## a-SiN:H with 20 at.% H (Si44N62H26 model), reaction Si-H + HBr → Si-Br + H2 of one molecule with one Si-H bond, at one 1.48 Å bond picked for a low transition state, with the attacked Si bonded to H at 1.48, N at 1.74, N at 1.75 and N at 1.78 Å, and the leaving H to 1 Si, with the molecule beside it, before it reacts
r2SCAN+rVV10 results
remark: the glass is a bond-switching model
separation between the Si under attack and the departing H: 1.47 Å
distance from the molecule-derived Br to the attacked Si site: 4.32 Å
distance between the Br of the molecule and the transferred H: 1.48 Å
H–H distance between the leaving and transferred atoms: 2.78 Å